r2SCAN+rVV10 predicts that a single CuInP$_{2}$S$_{6}$-type layer of CuInP$_{2}$Se$_{6}$ (at +1% biaxial strain, uniform polarization reversal at fixed lattice, starting with the dipole pointing up, s is the path length over all atoms) (remark: not checked against measurements) has a z$_{cation}$ − z$_{mid}$ at s = 0.24 Å of 1.08 Å, a z$_{cation}$ − z$_{mid}$ at s = 0.48 Å of 0.86 Å, a z$_{cation}$ − z$_{mid}$ at s = 0.73 Å of 0.64 Å, a z$_{cation}$ − z$_{mid}$ at s = 1.01 Å of 0.39 Å, a z$_{cation}$ − z$_{mid}$ at s = 1.25 Å of 0.19 Å and a z$_{cation}$ − z$_{mid}$ at s = 1.51 Å of 0.00 Å.